According to r²SCAN+rVV10, the band of the O-H stretch of OH bonded to Si (2 modes per cell) at the reacting site before the step O-H* + Si(nPr)Cl3 → O-Si(nPr)Cl2* + HCl on (101) surface of α-cristobalite SiO2 with 4.9 Q³ silanols/nm² (1.6 nm² surface cell) has an average bond length for the stretching mode of 0.964 Å and a Cartesian harmonic force constant k coupling the two atoms along their bond of 48.9 eV/Å².
At the rev-vdW-DF2 level, the band of the Ge-C stretch of CH3 bonded to Ge (one mode per cell) at the reacting site after the step SiH3CH3(g) → SiH3* + CH3* (at neighbouring atoms of two dimers in one row (bare Ge and bare Ge)) on otherwise H-terminated Si(001)-2×1 (2.4 nm² surface cell) (remark: the product may have lower forms) shows an average bond length for the stretching mode of 1.983 Å.